Calculated properties

Ti2TaMo3 [Cmmm], +1% biaxial strain in the (001) plane / EAM (force field) / volume per atom: 16.8 Å3/atom
NiCuAl2 [P2/m] / GGA-PBE / N(E) within ~0.2 eV of EF: 0.361 states/eV per atom / Fermi velocity averaged over the Fermi surface: 6.705 10⁵ m/s
Mn2NiPdSb2 [R3m] / GGA-PBEsol / N(E) within ~0.2 eV of EF: 0.266 states/eV per atom / spin polarization near EF: 79.07 % / largest atomic spin magnetic moment: 3.672 Bohr magnetons
CdMgBr2I2 [Pmm2] / PBE+D3(BJ) / length of lattice vector a: 4.222 Å / cell parameter along the b axis: 4.228 Å / c-axis length: 12.02 Å / ρ: 4.260 g/cm3 / average nearest-neighbor distance: 2.647 Å / shortest Cd–X distance (X in the first shell): 2.641 Å
Ba3SrO4 [Pm-3m], +3% uniaxial strain along [001] / rigid-ion Morse (force field) / volume per atom: 20.4 Å3/atom
RbNaH2O2 [Pm] / GW (G₀W₀@PBE) / theoretical band gap: 5.25 eV
Ta6WB7 [C2/m] / SCAN / N(E) within ~0.4 eV of EF: 0.214 states/eV per atom
TiMoN2 [P63/mmc] / MACE-MPA-0 (machine-learned potential) / volume per atom: 9.9 Å3/atom
Fe2PdNiB2 [Fmm2] / GGA-PBE / N(E) within ~0.2 eV of EF: 0.696 states/eV per atom / spin polarization near EF: -28.55 % / largest atomic spin magnetic moment: 2.115 Bohr magnetons
Pd3As [I-4], +2% biaxial strain in the (001) plane, other dimensions held / GGA-PBE / N(E) within ~0.4 eV of EF: 0.453 states/eV per atom
InGa3O6 [Cm], +0.5% biaxial strain in the (001) plane / GGA-PBE / volume per atom: 12.0 Å3/atom
CaPbHfTiO6 [Pm] / MACE-MPA-0 (machine-learned potential) / volume per atom: 13.4 Å3/atom
Ga2AlAsSb2 [P3m1] / GGA-PBEsol / length of lattice vector a: 4.238 Å / c-axis length: 10.36 Å / ρ: 4.997 g/cm3 / average nearest-neighbor distance: 2.556 Å
WMoO4 [P2/c] / GGA-PBE / ρ: 8.554 g/cm3 / average nearest-neighbor distance: 2.004 Å / length of lattice vector a: 4.895 Å / cell parameter along the b axis: 5.719 Å / c-axis length: 4.768 Å / lattice angle β of the conventional cell: 90.21 degrees
LiCo2GaO4 [C2/m], +3% biaxial strain in the (001) plane / GGA-PBE (remark: doubtful: the gap is so narrow that the bands may be crossed or inverted) / theoretical band gap: 0.09 eV
Na6SnWO8 [P2], +1.2% biaxial strain in the (001) plane / GGA-PBEsol (remark: doubtful) / mh* (harmonic average over directions): 2.528 m₀
Cr3CoS4Br4, sheet / GGA-PBEsol / magnetization M: 0.75 μB/atom
BaSrZrTiO6 [F-43m] / optB88-vdW / volume per atom: 13.5 Å3/atom
VReIr6 [P-6m2], -0.75% biaxial strain in the (10-10) plane / GGA-PBE / c-axis length: 4.344 Å / ρ: 20.39 g/cm3 / average nearest-neighbor distance: 2.683 Å / shortest V–X distance (X in the first shell): 2.682 Å / longest V bond length in the first coordination shell: 2.754 Å / strain along the (10-10) plane normal: 0.502 %
YScAl2N4 [C2/m] / WC / mh* (harmonic average over directions): 0.467 m₀
In2GaNAs2 [Imm2] / LDA / volume per atom: 21.1 Å3/atom
LaPb2TaO6 [C2/m], +2.4% biaxial strain in the (001) plane / MACE-MPA-0 (machine-learned potential) / volume per atom: 16.0 Å3/atom
Hg3Zn5S8 [Pm] / Stillinger-Weber (force field) / arithmetic mean of the Voigt and Reuss shear moduli: 28.48 GPa / Young's modulus E in the Hill approximation: 77.04 GPa / Poisson's ratio νH in the Hill approximation: 0.352 / longitudinal sound speed in the polycrystalline material: 4.697 km/s / transverse sound velocity vt of the polycrystalline aggregate: 2.243 km/s / Debye characteristic temperature from elastic data: 269.1 K
ScGaAlN3 [P3m1] / PBE0 / theoretical minimum direct energy gap: 4.048 eV